Calculations on the dissociation of Al(CH3CH(CH2)CH3)2(Me-amd)* into Al(CH3CH(CH2)CH3)2* and Me-amd* on Al/Sc-terminated Al3Sc(111) (Me-amd: N,N'-dimethylacetamidinate) with harmonic transition-state theory on RPBE//rev-vdW-DF2 yield a common logarithm of the rate constant of the back reaction in s⁻¹ per site, at 300 °C and unit coverages of 6.8 and a log10 of the reactive sticking coefficient at 300 °C of -16.7.